spinel CdSe4Y2 in Fd-3m / r2SCAN+rVV10 / lattice vibrational free energy at 50 K 24 meV atom⁻¹ / lattice vibrational free energy at 100 K 18 meV atom⁻¹ / lattice vibrational free energy at 200 K -6 meV atom⁻¹ / lattice vibrational free energy at 298 K -41 meV atom⁻¹ / lattice vibrational free energy at 600 K -194 meV atom⁻¹ / lattice vibrational free energy at 1000 K -456 meV atom⁻¹